| crystal | method | remark | result |
|---|---|---|---|
| amorphous Hf69Zr14Ta12La5 oxide | r²SCAN | a learned potential made the glass | static k value 20.2 |
| amorphous Al39Hf37Zr24 oxide | r²SCAN+rVV10 | a learned potential made the glass | material density 6.433 g/cc; Young's modulus E 154 GPa; mean cation coordination number 5.76; average bond length d_avg 2.022 Å; E_form -3.52 eV atom⁻¹ |
| Ti–Ta–Zr–O glass (15.9 at.% Ti, 9.5 at.% Ta, 6.3 at.% Zr and 68.3 at.% O) | r²SCAN with HSE06's shift | a learned potential made the glass | calculated Tauc gap 4.22 eV; n at 633 nm 2.269 |
| amorphous As40Sb25Se35 | r²SCAN+rVV10 | a learned potential made the glass | material density 5.069 g/cc; Young's modulus E 22.8 GPa; mean coordination number ⟨r⟩ 2.69; average bond length d_avg 2.576 Å; E_form -0.0224 eV atom⁻¹ |
| amorphous Si16Te50Se34 | r²SCAN with HSE06's shift | a learned potential made the glass; this method failed a lab check: Tauc gap, between like materials | calculated Tauc gap 0.927 eV |
| Si–Al–O–N glass (34.6 at.% Si, 5.6 at.% Al, 23.9 at.% O and 35.9 at.% N) | r²SCAN with HSE06's shift | a learned potential made the glass | calculated Tauc gap 4.68 eV; n at 633 nm 1.816 |
| amorphous Ge30Se70 | r²SCAN with HSE06's shift | a learned potential made the glass | n at 1550 nm 2.399 |
| Ti–Nb–O glass (21.5 at.% Ti, 10.1 at.% Nb and 68.4 at.% O) | r²SCAN with HSE06's shift | a learned potential made the glass | calculated Tauc gap 4.07 eV; n at 633 nm 2.346 |